Calculated properties

SiC (Amm2), (010)-oriented surface, 6.3-Å-thick slab; non-SCC DFTB (tight binding); γ$_{surf}$: 2.09 J m-2 [experimental value: SiC (phase not stated): mean surface energy = 2.8 J/m² (ceramic)]
Fe2Pd8Sb (C2/m), (100) surface, 13.3 Å film; PET-OMat-S (machine-learned potential); γ$_{surf}$: 1.66 J m-2
LiBaP (lithium barium phosphide) (P6$_3$/mmc), (11$\bar{2}$0)-oriented surface, 11.2-Å-thick slab; MS2 (remark: doubtful: it includes the strain energy of another functional's geometry); γ$_{surf}$: 0.81 J m-2
RhCo$_3$Pt intermetallic (R3m), (11$\bar{2}$0)-oriented surface, 5.2-Å-thick slab; r²SCAN; γ$_{surf}$: 2.16 J m-2
Ta$_4$Ir intermetallic (I4/m), (100)-oriented surface, 10.7-Å-thick slab; GGA-PBEsol; γ$_{surf}$: 2.98 J m-2
LaNiAgSi$_2$ (lanthanum nickel silver silicide) (P4/nmm), (100)-oriented surface, 8.3-Å-thick slab; LDA (remark: doubtful: it includes the strain energy of another functional's geometry); γ$_{surf}$: 1.65 J m-2
Ba$_2$VO$_4$ (barium vanadium oxide) (I4/mmm), (001)-oriented surface, 19.9-Å-thick slab; PBEsol+U+SOC (remark: doubtful: it includes the strain energy of another functional's geometry); γ$_{surf}$: 0.36 J m-2
SnGe$_2$Se$_2$Te (Cmc2$_1$), (100)-oriented surface, 8.7-Å-thick slab; PET-OMat-S (machine-learned potential); γ$_{surf}$: 0.11 J m-2
InSbTe$_2$ (R$\bar{3}$m), (10$\bar{1}$0)-oriented surface, 5.1-Å-thick slab; MACE-MPA-0 (machine-learned potential); γ$_{surf}$: 0.18 J m-2
HfTi$_2$C$_2$N (I4mm), (110)-oriented surface, 8.8-Å-thick slab; GGA-PBEsol; γ$_{surf}$: 1.56 J m-2
MnFeGe (Pmmn), (010) surface, 5.7 Å film; SevenNet-l3i5 (machine-learned potential); γ$_{surf}$: 1.41 J m-2
hexagonal VB$_2$, (10$\bar{1}$1)-oriented surface, 7.8-Å-thick slab; LDA (remark: doubtful: it includes the strain energy of another functional's geometry); γ$_{surf}$: 2.71 J m-2